Simulation summary

Calculations on orthorhombic Si<sub>4</sub>GeSn<sub>3</sub> in Cmm2, No. 35 (+0.8% biaxial strain in the (001) plane) with GGA-PBEsol yield a D(E) averaged from about 0.2 eV below to about 0.2 eV above E<sub>F</sub> of 0.035 states/eV per atom, a ΔE vs. the undeformed cell of 0.974 meV per atom and an avg. in-plane stress (+ = tension) of 0.848 GPa.
Calculations on hexagonal La<sub>2</sub>CoNi<sub>7</sub>Zn<sub>2</sub> in P-6m2, No. 187 (+3% biaxial strain in the (0001) plane) with GGA-PBE yield a magnetic moment of 0.18 μB/atom.
With WC, we obtain for HfMo2N3 in C2/m (+1.6% uniaxial strain along [010]) a D(E) averaged from about 0.4 eV below to about 0.4 eV above E<sub>F</sub> of 0.361 states/eV per atom.
Calculations on Sc2InN3 in P-3m1 with GGA-PBEsol yield a mean atomic volume of 11.7 Å^3/atom.
Calculations on In2Si2O7 in C2/m (on the lattice of Y2Si2O7) with SCAN yield a m<sub>e</sub>* of 0.34 m₀.
With rSCAN, we obtain for Pb2ZrSnO6 in P4mm a calculated smallest valence-to-conduction band gap at the same k-point of 3.013 eV.
With GGA-PBEsol, we obtain for orthorhombic Fe<sub>3</sub>CoPdNi in Amm2, No. 38 (-0.75% uniaxial strain along [001]) a D(E) averaged from about 0.2 eV below to about 0.2 eV above E<sub>F</sub> of 0.861 states/eV per atom, a spin polarization around the Fermi energy of -51.65 %, a largest atomic spin magnetic moment of 2.768 μB, a ΔE vs. the undeformed cell of 0.222 meV per atom and a σ (uniaxial, tension positive) of -0.854 GPa.
Calculations on hexagonal niobium carbide in P-6m2, No. 187 with GGA-PBEsol yield a single-crystal elastic constant C13 of 145.6 GPa, a single-crystal elastic constant C33 of 719.6 GPa and a single-crystal elastic constant C44 of 46.07 GPa.
Calculations on anti-Ruddlesden–Popper Ca<sub>4</sub>As<sub>2</sub>O (+2% uniaxial strain along [001]) with GGA-PBE yield a harmonic average of the effective mass of holes over crystal directions of 0.317 m₀.
Calculations on rhombohedral ZnSnCl<sub>6</sub> in R-3, No. 148 with GGA-PBE yield an a of 6.323 Å, a c of 16.95 Å, a ρ<sub>calc</sub> of 3.367 g/cm³ and an average nearest-neighbour interatomic distance of 2.494 Å.
With GGA-PBE, we obtain for cubic TiTaRu<sub>2</sub> in Fm-3m, No. 225 a formation energy of -0.53 eV/atom.
With PET-OMat-S (machine-learned potential), we obtain for tetragonal PbHfO<sub>2</sub>S in P4/mmm, No. 123 (at 12 GPa) a wavenumber of the lowest-lying optical phonon at the Brillouin zone centre (negative if imaginary) of -190.9 cm⁻¹.
Experimentally, SiO2 (P3221) has a = 4.91, c = 5.4 Å (α-quartz) and a density of 2.6 g/cm³ (α-quartz, single crystal). With GGA-PBE, we obtain for alpha-quartz SiO2 in P3221 an a of 5.029 Å, a c of 5.518 Å, a ρ<sub>calc</sub> of 2.476 g/cm³, an average nearest-neighbour interatomic distance of 1.626 Å, a shortest center-to-vertex distance in the O coordination polyhedron of 1.626 Å and a longest center-to-vertex distance in the O coordination polyhedron of 1.628 Å.
Calculations on L10 titanium aluminide with GGA-PBE yield a mean atomic volume of 16.2 Å^3/atom.
With GGA-PBEsol, we obtain for a sheet of CrAsSe4 (-1.5% biaxial strain in its plane) a magnetic moment of 0.34 μB/atom.
Calculations on rhombohedral Sn<sub>2</sub>Te<sub>3</sub>S in R-3m, No. 166 with GGA-PBEsol yield a formation energy of -0.15 eV/atom.